{"formula": "Ti3Ni3GeSi2", "sg": "P-62m", "case": "lattice parameters set to Ti3Pd3GeSi2 values", "xc": "DFT-PBEsol", "remark": "doubtful", "phonon-limited resistivity at 300 K [μΩ cm]": 189.1}
{"formula": "CoPdAu2In", "sg": "P3m1", "xc": "DFT (LDA)", "remark": "not the ground state", "density of states within about 0.2 eV of the Fermi level [states/eV per atom]": 1.402, "spin polarisation near the Fermi level [%]": -74.40, "largest spin moment on one atom [μB]": 1.788}
{"formula": "CaZrHf2O7", "sg": "C2", "case": "+1% biaxial strain in the (001) plane", "xc": "PET-MAD-S 1.6 (machine-learned potential)", "remark": "without LO-TO splitting", "highest zone-center phonon frequency [cm-1]": 831}
{"formula": "PtAg3", "sg": "Pm-3m", "case": "+2% equibiaxial strain in (111)", "xc": "DFT (r2SCAN)", "lattice constant a [Å]": 4.081, "density [g/cm³]": 12.68, "mean distance to the nearest neighbour [Å]": 2.849, "shortest distance from Pt to its first shell of neighbours [Å]": 2.849, "longest distance from Pt to its first shell of neighbours [Å]": 2.922, "strain normal to the (111) plane [%]": -1.819}
{"formula": "ScCuSTe", "sg": "C2/m", "xc": "SevenNet-l3i5+D3(BJ) (machine-learned potential)", "bulk modulus [GPa]": 56}
{"formula": "CaYC4", "sg": "Cmmm", "xc": "DFT (LDA)", "density of states within about 0.2 eV of the Fermi level [states/eV per atom]": 0.160}
{"formula": "Al4GaNAs4", "sg": "I-4", "xc": "DFT (r2SCAN)", "volume [Å³/atom]": 19.6}
{"formula": "Hf2WAl3", "sg": "R-3m", "xc": "SevenNet-l3i5 (machine-learned potential)", "shear modulus (Hill average) [GPa]": 52.73, "Young's modulus (Hill average) [GPa]": 136.4, "elastic constant C11 [GPa]": 189.2, "elastic constant C12 [GPa]": 94.30, "elastic constant C13 [GPa]": 66.32, "elastic constant C33 [GPa]": 166.6}
{"formula": "MgNb2O6", "sg": "Amm2", "xc": "vdW-DF3-opt2", "remark": "doubtful", "mean electron effective mass [m_e]": 1.73}
{"formula": "AlInN2", "sg": "P-4m2", "xc": "optB88-vdW", "volume [Å³/atom]": 13.3}
{"formula": "Bi2Te3-type diindium tritelluride", "case": "+4.5% strain applied along the [11-20] axis", "xc": "r2SCAN+D3(BJ)-ATM+SOC", "density of states within about 0.2 eV of the Fermi level [states/eV per atom]": 0.254}
{"formula": "RbCdYBrCl5", "sg": "P1", "xc": "PET-MAD-S 1.6 (machine-learned potential)", "transverse speed of sound in a polycrystal [km/s]": 1.385, "elastic Debye temperature [K]": 143.0}
{"formula": "Cs2PtCl2Br2", "sg": "Pmm2", "xc": "TM", "formation energy [eV/atom]": -1.38}
{"formula": "P2Se", "sg": "P21/m", "case": "-0.75% biaxial strain in the (001) plane", "xc": "r2SCAN+D3(BJ)", "longest distance from Se to its first shell of neighbours [Å]": 2.308, "strain normal to the (001) plane [%]": 0.349}
{"formula": "AlHCl", "sg": "I4/mmm", "case": "lattice parameters set to InHCl values", "xc": "DFT (r2SCAN)", "lowest optical phonon at the zone centre (negative if imaginary) [cm⁻¹]": -39.59, "mean electronic relative permittivity": 3.601, "long-wavelength refractive index (mean over directions)": 1.898, "birefringence (extraordinary less ordinary index)": -0.334}
{"formula": "Hg4SSeTe2", "sg": "I-42m", "xc": "Stillinger-Weber (force field)", "volume [Å³/atom]": 30.0}